Computed values

With RPA+rSE@PBEsol//r²SCAN+rVV10, we obtain for EtOH adsorbed on Si(100)-(2×1), with one OH and one H on each dimer, and every OH on the same side of the row (molecular adsorption, coverage 0.85 nm⁻²) (remark: not checked against measurements) an adsorption energy (negative if bound) of -0.81 eV.
Calculations on thiophene adsorbed on bare Mo(110) (molecular adsorption, coverage 0.89 nm⁻²) with rev-vdW-DF2 (remark: the same calculation in r2SCAN+rVV10 missed its lab check; at best metastable, as a reacted form is lower in r2SCAN+rVV10) yield an adsorption energy (negative if bound) of -2.64 eV.
Calculations on (3-aminopropyl)triethoxysilane adsorbed on amorphous Al2O3 with 7.2 OH per nm² (molecular adsorption, coverage 0.45 nm⁻²) with HSE06-D3//r²SCAN+rVV10 (remark: not checked against measurements; one small patch, and a learned potential made the glass; the surface is metastable, as it has a lower form) yield an adsorption energy (negative if bound) of -2.40 eV.
With rev-vdW-DF2//r²SCAN+rVV10, we obtain for MoOCl4 on hydroxylated α-quartz SiO2(0001) with 9.7 geminal (Q2) silanols per nm² (molecular adsorption, coverage 0.70 nm⁻²) (remark: the same calculation in r2SCAN+rVV10 missed its lab check) an adsorption energy (negative if bound) of -0.61 eV.
Calculations on atomic F adsorbed on chlorinated monoclinic HfO2(-111), with 2.3 terminal Cl and 6.9 bridging Cl per nm² (0.76/nm² coverage) with rev-vdW-DF2//r²SCAN+rVV10 (remark: not checked against measurements) yield an adsorption energy (negative if bound) of -3.43 eV and an adsorption energy E_ads, with ½ E(F2) as the adsorbate reference of -2.25 eV.
Calculations on CoCp(CO)2 adsorbed on bare Ru(0001) (molecular adsorption, coverage 0.99 nm⁻²) with rev-vdW-DF2 (remark: the same calculation in r2SCAN+rVV10 missed its lab check; at best metastable, as a reacted form is lower in r2SCAN+rVV10) yield an adsorption energy (negative if bound) of -3.41 eV.